Within MACE-MPA-0 (machine-learned potential), a sheet of ZrS2 (+2% biaxial strain in its plane) is found to have a strain energy E_s of 7.968 meV per atom and an average in-plane stress (tensile positive) of 1.539 N/m.
AgCuCoAl [F-43m] (pressurized to 10 GPa) was studied in SevenNet-l3i5 (machine-learned potential), where its cell volume per atom equals 12.6 Å³/atom.
ordered Mg0.75Zn0.25O [R-3m] was studied in r²SCAN (remark: doubtful: it includes the strain energy of another functional's geometry), where its formation energy per atom equals -2.67 eV per atom.
21R-silicon carbide was studied in LDA, where its formation energy per atom equals 0.45 eV per atom. Measurements on SiC (phase not stated) find a formation enthalpy of -65.3 kJ/mol (298 K).